DFT results

gaseous InF(OH)2, name: fluorodihydroxoindium | ωB97M-V//ωB97X-D3(BJ) | In 5s share of the extra electron's orbital in the relaxed anion 42 % | In 5p share of the extra electron's orbital in the relaxed anion 22 % | O 2p share of the extra electron's orbital in the relaxed anion 17 % | F 2p share of the extra electron's orbital in the relaxed anion 6 % | share of the extra electron's orbital in the relaxed anion that lies outside the free atoms' occupied shells 9 % | root-mean-square radius of the extra electron's orbital in the relaxed anion 1.9 Å
gaseous [InCl3]2, name: indium trichloride dimer | ωB97M-V//ωB97X-D3(BJ) | In 5s share of the extra electron's orbital in the relaxed anion 44 % | Cl 3p share of the extra electron's orbital in the relaxed anion 35 % | In 5p share of the extra electron's orbital in the relaxed anion 15 % | share of the extra electron's orbital in the relaxed anion that lies outside the free atoms' occupied shells 5 % | root-mean-square radius of the extra electron's orbital in the relaxed anion 2.2 Å
gaseous InCl2(OMe), name: dichloro(methoxo)indium | ωB97M-V//ωB97X-D3(BJ) | In 5s share of the extra electron's orbital in the relaxed anion 38 % | In 5p share of the extra electron's orbital in the relaxed anion 26 % | Cl 3p share of the extra electron's orbital in the relaxed anion 21 % | O 2p share of the extra electron's orbital in the relaxed anion 6 % | share of the extra electron's orbital in the relaxed anion that lies outside the free atoms' occupied shells 7 % | root-mean-square radius of the extra electron's orbital in the relaxed anion 2.1 Å
gaseous InF2, name: indium difluoride | ωB97M-V//ωB97X-D3(BJ) | In 5s share of the extra electron's orbital in the relaxed anion 58 % | F 2p share of the extra electron's orbital in the relaxed anion 24 % | In 5p share of the extra electron's orbital in the relaxed anion 12 % | share of the extra electron's orbital in the relaxed anion that lies outside the free atoms' occupied shells 5 % | root-mean-square radius of the extra electron's orbital in the relaxed anion 1.9 Å
gaseous InF(OH), name: fluoro(hydroxo)indium | ωB97M-V//ωB97X-D3(BJ) | In 5s share of the extra electron's orbital in the relaxed anion 51 % | O 2p share of the extra electron's orbital in the relaxed anion 18 % | In 5p share of the extra electron's orbital in the relaxed anion 16 % | F 2p share of the extra electron's orbital in the relaxed anion 7 % | share of the extra electron's orbital in the relaxed anion that lies outside the free atoms' occupied shells 5 % | root-mean-square radius of the extra electron's orbital in the relaxed anion 2.0 Å
gaseous InPhCl2, name: dichloro(phenyl)indium | ωB97M-V//ωB97X-D3(BJ) | In 5s share of the extra electron's orbital in the relaxed anion 32 % | In 5p share of the extra electron's orbital in the relaxed anion 31 % | Cl 3p share of the extra electron's orbital in the relaxed anion 16 % | C 2p share of the extra electron's orbital in the relaxed anion 10 % | share of the extra electron's orbital in the relaxed anion that lies outside the free atoms' occupied shells 7 % | root-mean-square radius of the extra electron's orbital in the relaxed anion 2.2 Å
gaseous InMe(NH2), name: amido(methyl)indium | ωB97M-V//ωB97X-D3(BJ) (remark: a structure keeps a stray imaginary mode) | In 5s share of the extra electron's orbital in the relaxed anion 35 % | In 5p share of the extra electron's orbital in the relaxed anion 30 % | C 2p share of the extra electron's orbital in the relaxed anion 18 % | H 1s share of the extra electron's orbital in the relaxed anion 4 % | share of the extra electron's orbital in the relaxed anion that lies outside the free atoms' occupied shells 6 % | root-mean-square radius of the extra electron's orbital in the relaxed anion 2.2 Å
gaseous InCl2(NH3), name: amminedichloroindium | ωB97M-V//ωB97X-D3(BJ) | In 5s share of the extra electron's orbital in the relaxed anion 48 % | Cl 3p share of the extra electron's orbital in the relaxed anion 32 % | In 5p share of the extra electron's orbital in the relaxed anion 15 % | share of the extra electron's orbital in the relaxed anion that lies outside the free atoms' occupied shells 4 % | root-mean-square radius of the extra electron's orbital in the relaxed anion 2.2 Å
gaseous InMe(CF3), name: methyl(trifluoromethyl)indium | ωB97M-V//ωB97X-D3(BJ) | In 5s share of the extra electron's orbital in the relaxed anion 34 % | In 5p share of the extra electron's orbital in the relaxed anion 33 % | C 2p share of the extra electron's orbital in the relaxed anion 19 % | C 2s share of the extra electron's orbital in the relaxed anion 5 % | share of the extra electron's orbital in the relaxed anion that lies outside the free atoms' occupied shells 5 % | root-mean-square radius of the extra electron's orbital in the relaxed anion 2.1 Å
gaseous In(NH2)2, name: diamidoindium | ωB97M-V//ωB97X-D3(BJ) | In 5s share of the extra electron's orbital in the relaxed anion 40 % | N 2p share of the extra electron's orbital in the relaxed anion 25 % | In 5p share of the extra electron's orbital in the relaxed anion 23 % | share of the extra electron's orbital in the relaxed anion that lies outside the free atoms' occupied shells 6 % | root-mean-square radius of the extra electron's orbital in the relaxed anion 2.1 Å
gaseous InFBr, name: bromofluoroindium | ωB97M-V//ωB97X-D3(BJ) | In 5s share of the extra electron's orbital in the relaxed anion 46 % | Br 4p share of the extra electron's orbital in the relaxed anion 29 % | In 5p share of the extra electron's orbital in the relaxed anion 13 % | F 2p share of the extra electron's orbital in the relaxed anion 8 % | share of the extra electron's orbital in the relaxed anion that lies outside the free atoms' occupied shells 4 % | root-mean-square radius of the extra electron's orbital in the relaxed anion 2.2 Å
gaseous In(O2CH)3, name: tris(formato)indium | ωB97M-V//ωB97X-D3(BJ) | In 5s share of the extra electron's orbital in the relaxed anion 43 % | O 2p share of the extra electron's orbital in the relaxed anion 26 % | In 5p share of the extra electron's orbital in the relaxed anion 21 % | share of the extra electron's orbital in the relaxed anion that lies outside the free atoms' occupied shells 5 % | root-mean-square radius of the extra electron's orbital in the relaxed anion 2.0 Å
gaseous InFI, name: fluoroiodoindium | ωB97M-V//ωB97X-D3(BJ) | In 5s share of the extra electron's orbital in the relaxed anion 39 % | I 5p share of the extra electron's orbital in the relaxed anion 37 % | In 5p share of the extra electron's orbital in the relaxed anion 14 % | F 2p share of the extra electron's orbital in the relaxed anion 7 % | root-mean-square radius of the extra electron's orbital in the relaxed anion 2.4 Å
gaseous InF(NH2), name: amidofluoroindium | ωB97M-V//ωB97X-D3(BJ) | In 5s share of the extra electron's orbital in the relaxed anion 46 % | N 2p share of the extra electron's orbital in the relaxed anion 20 % | In 5p share of the extra electron's orbital in the relaxed anion 19 % | F 2p share of the extra electron's orbital in the relaxed anion 6 % | share of the extra electron's orbital in the relaxed anion that lies outside the free atoms' occupied shells 5 % | root-mean-square radius of the extra electron's orbital in the relaxed anion 2.0 Å
gaseous InCl2(dmae), name: dichloro(2-dimethylaminoethoxo)indium | ωB97M-V//ωB97X-D3(BJ) | In 5s share of the extra electron's orbital in the relaxed anion 41 % | In 5p share of the extra electron's orbital in the relaxed anion 22 % | Cl 3p share of the extra electron's orbital in the relaxed anion 22 % | O 2p share of the extra electron's orbital in the relaxed anion 6 % | share of the extra electron's orbital in the relaxed anion that lies outside the free atoms' occupied shells 5 % | root-mean-square radius of the extra electron's orbital in the relaxed anion 2.2 Å